HI* → H* + I* on Si/Ti-terminated Ti$_{5}$Si$_{3}$(0001); harmonic transition-state theory on rev-vdW-DF2 (remark: this method missed its lab check on barriers; the program warned about an electronic state; the saddle is mainly another motion than the bond's breaking); lg(k$_{fwd}$/s⁻¹) at 200 °C 12.1; lg(k$_{fwd}$/s⁻¹) at 300 °C 12.2; lg(k$_{fwd}$/s⁻¹) at 400 °C 12.3; common logarithm of the rate constant of the back reaction in s⁻¹ per site, at 300 °C and unit coverages -16.9; log10 of the reactive sticking coefficient at 300 °C 0.0
*IrF$_{3}$ → *IrF$_{2}$ + *F over Ir(100); harmonic transition-state theory on rev-vdW-DF2 (remark: this method missed its lab check on barriers; further bonds break past the saddle); lg(k$_{fwd}$/s⁻¹) at 200 °C 9.7; lg(k$_{fwd}$/s⁻¹) at 300 °C 10.4; lg(k$_{fwd}$/s⁻¹) at 400 °C 10.8; common logarithm of the rate constant of the back reaction in s⁻¹ per site, at 300 °C and unit coverages 4.9
dissociation of SiBr$_{3}$CH$_{3}$* into SiBr$_{2}$CH$_{3}$* and Br* on Si-terminated hexagonal MoSi$_{2}$(10$\bar{1}$1); harmonic transition-state theory on r²SCAN+rVV10//rev-vdW-DF2 (remark: the same calculation in rev-vdW-DF2 missed its lab check on barriers; the surface itself rearranges); lg(k$_{fwd}$/s⁻¹) at 200 °C 3.8; lg(k$_{fwd}$/s⁻¹) at 300 °C 5.3; lg(k$_{fwd}$/s⁻¹) at 400 °C 6.3; common logarithm of the rate constant of the back reaction in s⁻¹ per site, at 300 °C and unit coverages -3.5; log10 of the reactive sticking coefficient at 300 °C -7.1
the reaction Hf(N(CH3)2)3(Cp)* + H* → Hf(N(CH3)2)3* + CpH* on Hf/N-terminated HfN(100); harmonic transition-state theory on r²SCAN+rVV10//rev-vdW-DF2 (remark: the same calculation in rev-vdW-DF2 missed its lab check on barriers; the path may rise further; only an estimate, as no saddle converged); log₁₀(k$_{1}$/s⁻¹), forward step, per site with θ = 1 for each adsorbed reactant, T = 200 °C -17.4; log₁₀(k$_{1}$/s⁻¹), forward step, per site with θ = 1 for each adsorbed reactant, T = 300 °C -12.4; log₁₀(k$_{1}$/s⁻¹), forward step, per site with θ = 1 for each adsorbed reactant, T = 400 °C -8.9; common logarithm of the rate constant of the back reaction in s⁻¹ per site, at 300 °C and unit coverages -17.2
reaction cyclo[CH2CH2CHCHCH]* → CpH* + H* on Al/Cu-terminated θ-CuAl2(101); harmonic transition-state theory on RPBE//rev-vdW-DF2; lg(k$_{fwd}$/s⁻¹) at 200 °C 6.4; lg(k$_{fwd}$/s⁻¹) at 300 °C 7.6; lg(k$_{fwd}$/s⁻¹) at 400 °C 8.6; common logarithm of the rate constant of the back reaction in s⁻¹ per site, at 300 °C and unit coverages 11.5
MoO$_{2}$I$_{2}$* → MoOI$_{2}$* + O* on Mo(321) already carrying 7.2 × 10¹⁴ CO/cm², 1.11 nm² surface supercell; harmonic transition-state theory on rev-vdW-DF2 (remark: this method missed its lab check on clean surfaces' barriers; the layer rearranges into a higher form than its reference, and a lower one may exist; it may split as it lands; the saddle has no imaginary mode on a rigid slab; the surface itself rearranges; may be too fast, as any rise to the separated fragments isn't counted); lg(k$_{fwd}$/s⁻¹) at 200 °C 9.7; lg(k$_{fwd}$/s⁻¹) at 300 °C 10.2; lg(k$_{fwd}$/s⁻¹) at 400 °C 10.5
reaction Al(N(CH3)2)3* → Al(N(CH3)2)2* + N(CH3)2* on Al/Ni-terminated NiAl(110) precovered with 4.3 N(CH3)2 per nm², 1.64 nm² surface supercell; harmonic transition-state theory on optB88-vdW//rev-vdW-DF2 (remark: the same calculation in rev-vdW-DF2 missed its lab check on clean surfaces' barriers; the barrier may be far too high, as the path may not begin at the reactant's lowest pose; the saddle has no imaginary mode on a rigid slab; the layer rearranges into a higher form than its reference, and a lower one may exist; the search may have missed a lower arrangement of the layer; may be too fast, as any rise to the separated fragments isn't counted); lg(k$_{fwd}$/s⁻¹) at 200 °C -18.0; lg(k$_{fwd}$/s⁻¹) at 300 °C -13.5; lg(k$_{fwd}$/s⁻¹) at 400 °C -10.3; log10(reaction probability per collision from the gas) at 300 °C, site blocking by the layer ignored -23.1
Co(acac)3(a) + O(a) = Co(acac)2(a) + CH$_{3}$C(O)$_{2}$CHC(CH$_{3}$)O(a) on Co(0001), acac: acetylacetonate; harmonic transition-state theory on r²SCAN+rVV10//rev-vdW-DF2 (remark: the same calculation in rev-vdW-DF2 missed its lab check on barriers; its magnetic state may differ from rev-vdW-DF2's; the barrier may be far too high, as the path may not begin at the reactant's lowest pose; DFT didn't follow the whole path); log₁₀(k$_{1}$/s⁻¹), forward step, per site with θ = 1 for each adsorbed reactant, T = 200 °C -6.7; log₁₀(k$_{1}$/s⁻¹), forward step, per site with θ = 1 for each adsorbed reactant, T = 300 °C -3.2; log₁₀(k$_{1}$/s⁻¹), forward step, per site with θ = 1 for each adsorbed reactant, T = 400 °C -0.7; common logarithm of the rate constant of the back reaction in s⁻¹ per site, at 300 °C and unit coverages -0.2
HCOOH(ads) → HCOO(ads) + H(ads) on Me-amd-precovered (3.1 nm⁻²) Ru(0001), 1.59 nm² cell, Me-amd: N,N'-dimethylacetamidinate; harmonic transition-state theory on optB88-vdW//rev-vdW-DF2 (remark: the same calculation in rev-vdW-DF2 missed its lab check on clean surfaces' barriers); lg(k$_{fwd}$/s⁻¹) at 200 °C 11.9; lg(k$_{fwd}$/s⁻¹) at 300 °C 11.9; lg(k$_{fwd}$/s⁻¹) at 400 °C 11.9; common logarithm of the rate constant of the back reaction in s⁻¹ per site, at 300 °C and unit coverages 4.3
Mo(PF$_{3}$)$_{5}$* → Mo(PF$_{3}$)$_{4}$* + PF$_{3}$* on the Mo/N-terminated β-Mo$_{2}$N(001) surface; harmonic transition-state theory on rev-vdW-DF2 (remark: this method missed its lab check on barriers; the path may rise further; a lower path, on which other bonds change too, may exist; only an estimate, as no saddle converged); lg(k$_{fwd}$/s⁻¹) at 200 °C 6.1; lg(k$_{fwd}$/s⁻¹) at 300 °C 7.2; lg(k$_{fwd}$/s⁻¹) at 400 °C 8.0; common logarithm of the rate constant of the back reaction in s⁻¹ per site, at 300 °C and unit coverages -6.1
reaction Si(CH3)2(OC(CF3)(CHC(CF3)(O)))* → hfac* + Si(CH3)2* on Cu(111), hfac: hexafluoroacetylacetonate; harmonic transition-state theory on rev-vdW-DF2 (remark: this method missed its lab check on barriers); lg(k$_{fwd}$/s⁻¹) at 200 °C 8.5; lg(k$_{fwd}$/s⁻¹) at 300 °C 9.6; lg(k$_{fwd}$/s⁻¹) at 400 °C 10.3; common logarithm of the rate constant of the back reaction in s⁻¹ per site, at 300 °C and unit coverages 12.8
cyclo[CCCH$_{2}$CHCCHCH$_{2}$CH]* + * → cyclo[CCCHCH$_{2}$CHCCHCH]* + H* over Pt(111); harmonic transition-state theory on optB88-vdW//rev-vdW-DF2 (remark: the same calculation in rev-vdW-DF2 missed its lab check on barriers); lg(k$_{fwd}$/s⁻¹) at 200 °C 3.5; lg(k$_{fwd}$/s⁻¹) at 300 °C 5.3; lg(k$_{fwd}$/s⁻¹) at 400 °C 6.5; common logarithm of the rate constant of the back reaction in s⁻¹ per site, at 300 °C and unit coverages 5.4
Ti(CH$_{3}$CH(CH$_{3}$)O)4* → Ti(CH$_{3}$CH(CH$_{3}$)O)3* + CH$_{3}$CH(CH$_{3}$)O* over Si-terminated C54 TiSi$_{2}$(111) at 7.7 preadsorbed Cl per nm², 1.82 nm² surface supercell; harmonic transition-state theory on RPBE//rev-vdW-DF2 (remark: the surface itself rearranges; an adsorbed state may be short-lived; the layer rearranges into a higher form than its reference, and a lower one may exist; may include a further rebuilding of the surface; may be too fast, as any rise to the separated fragments isn't counted; the reactant is unbound in this method, so this means little); lg(k$_{fwd}$/s⁻¹) at 200 °C -29.7; lg(k$_{fwd}$/s⁻¹) at 300 °C -23.3; lg(k$_{fwd}$/s⁻¹) at 400 °C -18.7
PH* → H* + P* on Al/Ru-terminated RuAl(110); harmonic transition-state theory on RPBE//rev-vdW-DF2; lg(k$_{fwd}$/s⁻¹) at 200 °C 9.4; lg(k$_{fwd}$/s⁻¹) at 300 °C 10.0; lg(k$_{fwd}$/s⁻¹) at 400 °C 10.4; common logarithm of the rate constant of the back reaction in s⁻¹ per site, at 300 °C and unit coverages 2.6
reaction cyclo[CCCCHCH]* → CCHCHCC* on Al-terminated D023-ZrAl3(110); harmonic transition-state theory on RPBE//rev-vdW-DF2; lg(k$_{fwd}$/s⁻¹) at 200 °C 4.1; lg(k$_{fwd}$/s⁻¹) at 300 °C 5.7; lg(k$_{fwd}$/s⁻¹) at 400 °C 6.8; log10 k$_{b}$(300 °C) in s⁻¹, backward reaction 7.2
the reaction SiH4* → SiH3* + H* on Si-terminated tetragonal WSi2(112) precovered with 8.0 Cl per nm², 1.24 nm² cell; harmonic transition-state theory on rev-vdW-DF2 (remark: this method missed its lab check on clean surfaces' barriers; the surface itself rearranges; the layer rearranges into a lower form than its reference; the layer has a lower arrangement that the search missed; counts from the reactant's rearranged layer; may include a further rebuilding of the surface); lg(k$_{fwd}$/s⁻¹) at 200 °C -6.1; lg(k$_{fwd}$/s⁻¹) at 300 °C -3.1; lg(k$_{fwd}$/s⁻¹) at 400 °C -1.0
the reaction Rh(C2H4)2(acac)* → Rh(CH3C(O)CHC(CH2)O)(C2H4)2* + H* on Rh(111) precovered with 11.4 Al per nm², 1.57 nm² cell, acac: acetylacetonate; harmonic transition-state theory on rev-vdW-DF2 (remark: this method missed its lab check on clean surfaces' barriers; the surface itself rearranges; it may split as it lands; the layer has a lower arrangement that the search missed; the barrier may be far too high, as the path may not begin at the reactant's lowest pose; the search may have missed a lower arrangement of the layer; may be too fast, as any rise to the separated fragments isn't counted); lg(k$_{fwd}$/s⁻¹) at 200 °C -6.7; lg(k$_{fwd}$/s⁻¹) at 300 °C -3.0; lg(k$_{fwd}$/s⁻¹) at 400 °C -0.5
reaction (Cp)* → cyclo[CCHCHCHCH]* + H* on Co/Si-terminated CoSi(100) precovered with 15.4 Si per nm², 1.17 nm² surface supercell; harmonic transition-state theory on r²SCAN+rVV10//rev-vdW-DF2 (remark: the same calculation in rev-vdW-DF2 missed its lab check on clean surfaces' barriers; the surface itself rearranges; the layer rearranges into a higher form than its reference, and a lower one may exist; the slab's lower magnetic state isn't used); lg(k$_{fwd}$/s⁻¹) at 200 °C -4.0; lg(k$_{fwd}$/s⁻¹) at 300 °C -0.9; lg(k$_{fwd}$/s⁻¹) at 400 °C 1.4; common logarithm of the rate constant of the back reaction in s⁻¹ per site, at 300 °C and unit coverages 0.2
CHCHN* → HCN* + CH* on the Ni/Si-terminated NiSi(010) surface (b < a < c); harmonic transition-state theory on RPBE//rev-vdW-DF2 (remark: the barrier may be too low, as DFT didn't follow the whole path); lg(k$_{fwd}$/s⁻¹) at 200 °C 0.2; lg(k$_{fwd}$/s⁻¹) at 300 °C 2.5; lg(k$_{fwd}$/s⁻¹) at 400 °C 4.1; common logarithm of the rate constant of the back reaction in s⁻¹ per site, at 300 °C and unit coverages 2.5
the reaction Hf(CH3O)(MeCp)(CH3)* → Hf(MeCp)(CH3)* + CH3O* on Si-terminated HfSi(210) (axes b < c < a); harmonic transition-state theory on rev-vdW-DF2 (remark: this method missed its lab check on barriers); lg(k$_{fwd}$/s⁻¹) at 200 °C -0.7; lg(k$_{fwd}$/s⁻¹) at 300 °C 1.6; lg(k$_{fwd}$/s⁻¹) at 400 °C 3.3; common logarithm of the rate constant of the back reaction in s⁻¹ per site, at 300 °C and unit coverages 5.7
reaction Al(C2H5)(EtCp)* → Al(EtCp)* + C2H5* on Al/Ir-terminated IrAl(110); harmonic transition-state theory on r²SCAN+rVV10//rev-vdW-DF2 (remark: the same calculation in rev-vdW-DF2 missed its lab check on barriers; an adsorbate's ring lies on the surface, and has nearly left its metal; a much lower path may exist; no saddle was found on the path); lg(k$_{fwd}$/s⁻¹) at 200 °C 1.1; lg(k$_{fwd}$/s⁻¹) at 300 °C 3.5; lg(k$_{fwd}$/s⁻¹) at 400 °C 5.2
CNH* → CN* + H*, Al/Cu-terminated η2-CuAl(001), axes b < c < a; harmonic transition-state theory on rev-vdW-DF2 (remark: this method missed its lab check on barriers); lg(k$_{fwd}$/s⁻¹) at 200 °C 6.6; lg(k$_{fwd}$/s⁻¹) at 300 °C 8.0; lg(k$_{fwd}$/s⁻¹) at 400 °C 9.0; common logarithm of the rate constant of the back reaction in s⁻¹ per site, at 300 °C and unit coverages 1.0
the reaction Ta(CH3)3Cl2* + H* → Ta(CH3)3Cl* + HCl* on Al-terminated Al3Ta(110) precovered with 17.2 H per nm², 1.4 nm² cell; harmonic transition-state theory on optB88-vdW//rev-vdW-DF2 (remark: the same calculation in rev-vdW-DF2 missed its lab check on clean surfaces' barriers; the surface itself rearranges; the layer rearranges into a higher form than its reference, and a lower one may exist; the barrier may be too high, as the path starts above the reactants' lowest state; the search may have missed a lower arrangement of the layer; may include a further rebuilding of the surface; the path's real top is probably higher; a lower path may have been missed; only an estimate, as no saddle converged; may be too fast, as any rise to the separated fragments isn't counted); log₁₀(k$_{1}$/s⁻¹), forward step, per site with θ = 1 for each adsorbed reactant, T = 200 °C -22.8; log₁₀(k$_{1}$/s⁻¹), forward step, per site with θ = 1 for each adsorbed reactant, T = 300 °C -16.1; log₁₀(k$_{1}$/s⁻¹), forward step, per site with θ = 1 for each adsorbed reactant, T = 400 °C -11.4
SiH$_{3}$CH$_{3}$* ⟶ SiH$_{2}$CH$_{3}$* + H* on a 5.1 nm⁻² F-precovered, Si-terminated IrSi(011) surface (b < a < c), 1.57 nm² surface supercell; harmonic transition-state theory on optB88-vdW//rev-vdW-DF2 (remark: the same calculation in rev-vdW-DF2 missed its lab check on clean surfaces' barriers; it may split as it lands); lg(k$_{fwd}$/s⁻¹) at 200 °C 10.5; lg(k$_{fwd}$/s⁻¹) at 300 °C 10.8; lg(k$_{fwd}$/s⁻¹) at 400 °C 11.0